Computed values

PBE+D3(BJ) gives GeSSe [P3m1, No. 156] a frequency of the lowest Γ-point optical mode (negative values denote imaginary frequencies) of 151.4 cm⁻¹.
DFT-PBE gives a substitutional Ta impurity at the W site in MoN2W [Pmc21, No. 26] (25% Ta) a D(E) averaged from about 0.4 eV below to about 0.4 eV above E_F of 0.413 states/eV per atom.
DFT (r2SCAN) gives neutral antisite Se on the Hg sublattice in CdHgSSe [P3m1, No. 156] (36-atom cell, from the pure elements) an E_form of 1.93 eV.
PET-OMAD-S+D3(BJ) (machine-learned potential) gives the tetragonal rutile O2Sn (110) surface (10.1 Å film) a surface energy per unit area of 1.55 J/m².
DFT-PBEsol predicts that FeMnNi3Pd3 [P-4m2, No. 115] has a D(E) averaged from about 0.4 eV below to about 0.4 eV above E_F of 0.744 states/eV per atom, a spin polarization near E_F of -31.68 % and a maximum spin magnetic moment on a single atom of 3.667 Bohr magnetons.
HSE06@PBE predicts that the monoclinic AlNbO4 (100) surface (5.8 Å film) has a calculated E_g^dir of 5.842 eV.
DFT (r2SCAN) predicts that the AlAsBSb (11-20) surface [R3m, No. 160] (5.8 Å film) has a VBM depth below vacuum of 4.35 eV.
PET-OMAD-S (machine-learned potential) predicts that a substitutional Zr impurity at the Nb site in NbRh [P4/mmm, No. 123] (1 in 16) has a substitution energy E_sub of -0.52 eV.